Computed values

| crystal | system | method | remark | Gibbs energy change under standard-state conditions at 25 °C [kJ/mol] |
|---|---|---|---|---|
| aqueous conversion of [Ni(C2H4NO2)(OH)(H2O)3] (octahedral, triplet, ligand bound by 1 amine N and 1 carboxyl O) to [Ni(C2H4NO2)(OH)(H2O)2] (square pyramidal, triplet, ligand bound by 1 amine N and 1 carboxyl O) | balanced by liquid water; ligand, in any protonation state: glycinate | r²SCAN-D4/SMD//B3LYP-D4 with no outer waters | not checked against measurements | 10.7 |
| aqueous conversion of [Hf(HPO4)(OH)2(H2O)3] (pentagonal bipyramidal, singlet, ligand bound by 2 phosphoryl O, protonated at phosphoryl O) to [Hf(HPO4)(OH)2(H2O)4] (dodecahedral, singlet, ligand bound by 2 phosphoryl O, protonated at phosphoryl O) | balanced by liquid water; ligand, in any protonation state: phosphate | ωB97M-V/SMD//B3LYP-D4 with 12 explicit outer waters and a learned potential's vibrations | not checked against measurements; unsure by about 10 kJ/mol | 4.0 |
| the aqueous conversion of [MoO2(O2)(H2O)2] (roughly trigonal prismatic, singlet, ligand bound by 2 O) to [MoO(O2)(OH)2(H2O)2] (pentagonal bipyramidal, singlet, ligand bound by 2 O) | balanced by liquid water; ligand, in any protonation state: peroxide | r²SCAN-D4/SMD//B3LYP-D4 with no outer waters | not checked against measurements | 9.9 |
| the aqueous conversion of [In(C7H5O2)(H2O)5]²⁺ (octahedral, singlet, ligand bound by 1 carboxyl O) to [In(C7H5O2)(H2O)6]²⁺ (pentagonal bipyramidal, singlet, ligand bound by 1 carboxyl O) | balanced by liquid water; ligand, in any protonation state: benzoate | PBE0-D3(BJ)/SMD//B3LYP-D4 with no outer waters | not checked against measurements | 26.9 |
| aqueous conversion of [Pb(NH3)(H2O)5]²⁺ (distorted pentagonal pyramidal, singlet) to [Pb(NH3)(H2O)4]²⁺ (square pyramidal, singlet) | balanced by liquid water | LC-ωPBE-D3(BJ)/SMD//B3LYP-D4 with no outer waters | not checked against measurements | -7.6 |
| aqueous conversion of [YCl2(H2O)6]⁺ (dodecahedral, singlet) to [YCl2(H2O)5]⁺ (capped trigonal prismatic, singlet) | balanced by liquid water | PBE0-D3(BJ)/SMD//B3LYP-D4 with no outer waters | not checked against measurements | 1.4 |
| aqueous conversion of [GaCl5]²⁻ (trigonal bipyramidal, singlet) to [GaCl5(H2O)]²⁻ (octahedral, singlet) | balanced by liquid water | r²SCAN-D4/SMD//B3LYP-D4 with no outer waters | not checked against measurements | 21.9 |
| aqueous conversion of [Ni(C7H4O3)(H2O)4] (octahedral, triplet, ligand bound by 1 carboxyl O and 1 phenolic O) to [Ni(C7H4O3)(H2O)3] (square pyramidal, triplet, ligand bound by 1 carboxyl O and 1 phenolic O) | balanced by liquid water; ligand, in any protonation state: salicylate | ωB97M-V/SMD//B3LYP-D4 with no outer waters | not checked against measurements | 18.3 |
| aqueous conversion of [Ce(SO4)2(OH)(H2O)5]²⁻ (dodecahedral, doublet, ligand bound by 2 sulfuryl O) to [Ce(SO4)2(OH)(H2O)3]²⁻ (pentagonal bipyramidal, doublet, ligand bound by 3 sulfuryl O) | balanced by liquid water; ligand, in any protonation state: sulfate | r²SCAN-D4/SMD//B3LYP-D4 with no outer waters | not checked against measurements; Ce's f orbital was held fixed, which can move it by several kJ/mol | -8.0 |
| aqueous conversion of [TaF2(OH)4]⁻ (octahedral, singlet) to [TaOF2(OH)2]⁻ (square pyramidal, singlet) | balanced by liquid water | ωB97M-V/SMD//B3LYP-D4 with no outer waters | not checked against measurements | 8.4 |
| aqueous conversion of [Hg(NH3)2(H2O)3]²⁺ (trigonal bipyramidal, singlet) to [Hg(NH3)2(H2O)2]²⁺ (seesaw, singlet) | balanced by liquid water | ωB97M-V/SMD//B3LYP-D4 with no outer waters | not checked against measurements | -7.3 |
| aqueous conversion of [Ge(C2H3O2)(OH)3(H2O)] (trigonal bipyramidal, singlet, ligand bound by 1 carboxyl O) to [Ge(C2H3O2)(OH)3] (tetrahedral, singlet, ligand bound by 1 carboxyl O) | balanced by liquid water; ligand, in any protonation state: acetate | ωB97M-V/SMD//B3LYP-D4 with 12 explicit outer waters and a learned potential's vibrations | not checked against measurements; unsure by about 10 kJ/mol | 4.0 |